Simulation summary

formula  space group  theory  result
orthorhombic Y2TiO5  -  r²SCAN  mass density 4.74 g/cm³; energy above the convex hull of competing phases -20 meV/atom; cohesion energy 7.13 eV per atom
ordered NiGe0.5Si0.5  Pmn21  r²SCAN  mass density 7.19 g/cm³; energy above the convex hull of competing phases 36 meV/atom; cohesion energy 4.82 eV per atom; density of states at the Fermi level 0.27 per eV per atom
Be1 K2 O4 Ti1  I-4  r²SCAN+rVV10  mass density 2.98 g/cm³; cohesion energy 5.48 eV per atom
Al2 Fe1 Tb1  Cmcm  r²SCAN  mass density 6.03 g/cm³; energy above the convex hull of competing phases 113 meV/atom; density of states at the Fermi level 0.56 per eV per atom
Fe3 Te4  C2/c  r²SCAN  mass density 6.82 g/cm³; energy above the convex hull of competing phases 88 meV/atom; cohesion energy 3.32 eV per atom; density of states at the Fermi level 0.42 per eV per atom
As2 Cu1 Li4 Na1  Cc  r²SCAN  mass density 3.39 g/cm³; cohesion energy 2.75 eV per atom
CuAu2NbSe4  P-42m  r²SCAN+rVV10  mass density 7.14 g/cm³; energy above the convex hull of competing phases 61 meV/atom; cohesion energy 4.08 eV per atom
Ba1 O5 Sr1 Te1  Pnma  r²SCAN  mass density 6.15 g/cm³; energy above the convex hull of competing phases 27 meV/atom; cohesion energy 4.85 eV per atom